Simulation summary

According to DFT (r2SCAN), In substituting for Al (site 3 of 5) in TiAl3 [I4/mmm] (8.33% In) has a density of electronic states g(E) within roughly 0.4 eV on either side of the Fermi level of 0.365 states/eV per atom. At the PET-OMat-S (machine-learned potential) level, a neutral H interstitial in Pd12Au3Sb [P4/mmm] (32-atom cell, from the pure elements) shows a defect formation enthalpy ΔHf of -0.28 eV.